First-principles data

According to PBEsol, an Al-on-In substitution (12-fold site) in In5CoHf (#123) (1 in 20) has an energy of substitution of -0.1 eV.
At the MACE-MPA-0 (machine-learned potential) level, Bi substituting for Sb (4-fold site) in Ba3Mg2Cu2Sb4 (P-3m1) (1 in 16) shows an energy of substitution of 0.4 eV.
At the r²SCAN level, a Si-on-C substitution in CrRbC2O6 (#148) (1 in 8) shows an energy of substitution of -2.3 eV.
According to r2SCAN+rVV10, a S-on-P substitution (6-fold site) in Co6TiP4 (#187) (1 in 12) has an energy of substitution of 0.7 eV.
According to r2SCAN+SOC, As substituting for Ta in L12 TaCo3 (Pm-3m) (1 in 8) has an energy of substitution of 1.5 eV.
At the AM05 level, a Sb-on-Ir substitution in IrCaO3 (#182) (1 in 6) (remark: doubtful: it includes the strain energy of another functional's geometry) shows an energy of substitution of -2.0 eV.
According to HSE06, a Mg-on-Na substitution (site 1 of 2) in CdPbNa2Cl6 (#146) (1 in 8) (remark: doubtful) has an energy of substitution of 1.6 eV.
At the r²SCAN level, a Si-on-Sb substitution in NaCsSb (#139) (1 in 10) shows an energy of substitution of 2.2 eV.
At the WC level, a Cu-on-Ge substitution in HfGeO4 (#88) (1 in 4) (remark: doubtful: it includes the strain energy of another functional's geometry) shows an energy of substitution of 5.9 eV.
According to optB86b-vdW, W substituting for V in V4Al5 (I4/mmm) (1 in 12) (remark: doubtful: it includes the strain energy of another functional's geometry) has an energy of substitution of 0.4 eV.
According to vdW-DF2, an Al-on-Pt substitution in Cr3Si-type PtNb3 (1 in 8) (remark: doubtful: it includes the strain energy of another functional's geometry) has an energy of substitution of 0.0 eV.
At the TM level, a Cd-on-Nb substitution in cubic Laves phase Cr2Nb (1 in 8) shows an energy of substitution of 1.2 eV.